- W₂RuSe₄ (P1̄, no. 2): GW (G₀W₀@r2SCAN) theoretical band gap E_g 1.2 eV
- Zr₃Ir₂RhIn₃ (P6̄2m, no. 189): DFT (r2SCAN) formation energy per atom -0.8 eV/atom
- EuPO4 (P21/c), neutral O vacancy (site 4 of 4), 24-atom cell, from the pure elements: DFT-PBEsol E_f 3.5 eV
- Zr2In (P63/mmc): PET-OMAD-S (machine-learned potential) K_0 101 GPa
- Fr₃CuAg₂Sb₂ (C2/m, no. 12): hybrid DFT (HSE06) Hill-averaged shear modulus G_H 5.22 GPa, Young's modulus E in the Hill approximation 14.06 GPa, polycrystalline Poisson's ratio ν (Hill average) 0.348, aggregate compressional wave velocity V_P 1.887 km/s, v_t (polycrystal) 0.911 km/s, Debye temperature Θ_D from the average sound velocity 89.62 K
- NbMo₃S₂Se₆ (P3m1, no. 156), point defect V_Mo⁰ (site 3 of 3), 36-atom supercell, referenced to the pure elements: PET-MAD-S 1.6 (machine-learned potential) (remark: doubtful: it includes the strain energy of another functional's geometry) E_f 5.4 eV
- Ga₂TeS (Cm, no. 8), point defect Ga_S⁰ (site 3 of 3), periodic cell with 36 atoms: HSE06+D3(BJ) theoretical widest gap in the density of states around E_F 0.365 eV, theoretical E_LUMO − E_HOMO 0.000 eV
- NbCu₂ (P6/mmm, no. 191), (112̄0) face, 10.6 Å thick: r2SCAN+D3(BJ)-ATM surface energy per unit area 2.7 J/m2
- Co₇Ga (Fm3̄m, no. 225), point defect Ge_Ga, on 1 of 4 sublattice sites: DFT-PBEsol substitution energy -0.1 eV
- huntite-type NdAl₃B₄O₁₂, point defect V_B⁰ (site 1 of 2), periodic cell with 40 atoms: TASK (remark: doubtful) total spin magnetic moment of the cell 8.344 μB, largest on-site spin moment 2.770 μB
- Ta₂MoWIr₆Co₆ (Imm2, no. 44): hybrid DFT (HSE06) (remark: doubtful: the cells may be in different spin or electronic states, so their differences needn't come from the stated change) DOS near E_F (about ±0.4 eV) 0.407 states/eV per atom
- Al₃Ga₂NP₄ (Imm2, no. 44): PET-MAD-S 1.6 (machine-learned potential) K_0 91 GPa
- TiFeIrGa (F4̄3m, no. 216), (110) face, 10.5 Å thick: vdW-DF2 (remark: doubtful: it includes the strain energy of another functional's geometry) surface energy per unit area 1.6 J/m2
- Al₂O₃ (Pm, no. 6), point defect F_O (site 8 of 9), on 1 of 18 sublattice sites: DFT-PBEsol theoretical widest gap in the density of states around E_F 4.117 eV, theoretical E_LUMO − E_HOMO 0.000 eV; vs experiment: undoped Al2O3 (phase not stated): band gap = 9.2 eV
- La₂CoCuO₆ (R3̄, no. 148), point defect La_Co⁰, 40-atom supercell, referenced to the pure elements: DFT-PBEsol E_f -1.3 eV
- YCoRuGe₂ (I4̄m2, no. 119): DFT (r2SCAN) theoretical band gap E_g 0.0 eV
- GeSe₂ (I4̄2d, no. 122), point defect Nb_Ge, on 1 of 10 sublattice sites: hybrid DFT (HSE06) theoretical widest gap in the density of states around E_F 1.364 eV, theoretical E_LUMO − E_HOMO 1.364 eV, total spin magnetic moment of the cell 1 μB, largest on-site spin moment 0.627 μB; vs experiment: undoped GeSe2 (amorphous): optical gap = 2.2 eV (optical absorption)
- B-Ta2O5 (C2/c), (001) surface, 5.4 Å film: hybrid DFT (HSE06) theoretical band gap E_g 4.0 eV; vs experiment: bulk Ta2O5 (phase not stated): band gap = 4.0 eV (approximate)
- Zr₃InC (Pm3̄m, no. 221), point defect V_In⁰, periodic cell with 40 atoms: DFT (LDA) DOS near E_F (about ±0.4 eV) 0.639 states/eV per atom
- Fe₄Pd₄Ni (I4/mmm, no. 139): PET-OMat-S (machine-learned potential) K_0 157 GPa
- AgTlS (Pnma), (010) surface, 4.3 Å film: DFT (LDA) E_vac − E_CBM 2.9 eV
- Hf2Se3Te (P3m1), neutral Se vacancy (site 4 of 6), 36-atom cell, from the pure elements: DFT (r2SCAN) (remark: doubtful: it includes the strain energy of another functional's geometry) E_f 4.1 eV
- PaCl₄ (I4₁/amd, no. 141), (001) face, 5.6 Å thick: PBEsol+SOC (remark: doubtful) surface energy per unit area 0.1 J/m2
- LiPoO2Br (P21/m), (010) surface, 6.1 Å film: DFT (r2SCAN) E_vac − E_CBM 3.1 eV
- Ba₂CuSi₂O₇ (P4̄2₁m, no. 113), point defect Cl_O (site 1 of 3), on 1 of 28 sublattice sites: DFT (r2SCAN) lattice constant a 8.409 Å, unit-cell edge length c 5.354 Å, average bond length at the dopant site (2 nearest neighbors) 2.264 Å, volume change per atom 3.234 %
- Ti₈In (I4/mmm, no. 139), (001) face, 5.9 Å thick: HISS DOS near E_F (about ±0.2 eV) 0.512 states/eV per atom
- KCu3Se2 (C2/m), Zn substituting for Cu (9-fold site), 1 in 18: mBEEF (remark: doubtful: it includes the strain energy of another functional's geometry) substitution energy 0.6 eV
- CaYAgCu (F4̄3m, no. 216), point defect Zn_Ag, on 1 of 8 sublattice sites: hybrid DFT (HSE06) substitution energy -0.1 eV
- YRh₂As₂ (P4/nmm, no. 129), point defect V_Rh⁰ (5-fold site), periodic cell with 30 atoms: DFT-PBEsol DOS near E_F (about ±0.4 eV) 0.525 states/eV per atom
- Ca₄PdIn (C2/c, no. 15), (001) face, 11.2 Å thick: hybrid DFT (HSE06) theoretical band gap E_g 0.0 eV
- CdSnSCl₂ (Cmcm, no. 63), point defect Se_Cl, on 1 of 12 sublattice sites: MACE-MPA-0 (machine-learned potential) (remark: doubtful: it includes the strain energy of another functional's geometry) substitution energy 1.4 eV
- MnHfF₆ (Fm3̄m, no. 225), point defect Y_Hf, on 1 of 4 sublattice sites: DFT-PBEsol total spin magnetic moment of the cell 19 μB, largest on-site spin moment 4.366 μB